Computed values

Calculations on the recoil ejection of SiCl from the surface of Si(111), with one H on each top Si atom, then modified (H replaced by Cl: 0.9 per nm²) (kick along the outward normal to the group SiCl as a whole, which has 3 Si-Si bonds to the surface and whose Si lies 2.09 Å below the highest atom, 1.15 nm² cell at 0 K, one trajectory after a recoil of 9.622 eV) with r2SCAN molecular dynamics yield a SiCl displacement along the outward normal at t = 9.68 fs of 0.51 Å, a SiCl displacement along the outward normal at t = 20.16 fs of 1.02 Å, a SiCl displacement along the outward normal at t = 33.89 fs of 1.56 Å, a SiCl displacement along the outward normal at t = 49.26 fs of 2.05 Å, a SiCl displacement along the outward normal at t = 69.06 fs of 2.54 Å and a SiCl displacement along the outward normal at t = 93.26 fs of 3.01 Å.